Calculated properties

| Formula | Space group | Case | Method | Remark | Surface energy σ [J/m^2] | expt. |
|---|---|---|---|---|---|---|
| CuAu<sub>5</sub> | P-62m, hexagonal | (10-10)-oriented surface, slab thickness = 8.5 Å | optB88-vdW | doubtful: it includes the strain energy of another functional's geometry | 1.2 | - |
| RbNa4I5 | C2/m | (110) surface, 8.8 Å film | PET-OMAD-S (machine-learned potential) | - | 0.2 | - |
| Nb<sub>5</sub>Ge | Cmmm, orthorhombic | (010)-oriented surface, slab thickness = 13.5 Å | HSE06 | doubtful: it includes the strain energy of another functional's geometry | 2.8 | - |
| KZnP | P-6m2 | (11-20) surface, 6.0 Å film | PET-OMat-S (machine-learned potential) | - | 0.5 | - |
| beta-Co | - | (111)-oriented surface, slab thickness = 14.0 Å | r2SCAN | doubtful: it includes the strain energy of another functional's geometry | 2.3 | Co (Fm-3m): mean surface energy = 2.282 J/m² (high temperature, near melting point) |
| RbSnCl2I | P-1 | (110) surface, 18.4 Å film | sX-LDA | doubtful: it includes the strain energy of another functional's geometry | 0.1 | - |
| Co<sub>2</sub>VSi<sub>3</sub> | R3m, rhombohedral | (11-20)-oriented surface, slab thickness = 5.6 Å | PBEsol | - | 2.4 | - |
| Al<sub>8</sub>Ti | I4/mmm, tetragonal | (001)-oriented surface, slab thickness = 7.8 Å | PET-MAD-S 1.6 (machine-learned potential) | - | 1.4 | - |